Computed values

orthorhombic MnNa2Cl4 (Pbam) | r²SCAN+U shifted to the HSE06 gap | zero-frequency electronic refractive index: 1.68 | ion-clamped dielectric constant: 2.83 | n at 589 nm: 1.71 | double refraction at long wavelengths: 0.009 | double refraction for 589 nm light: 0.010 | Vd: 44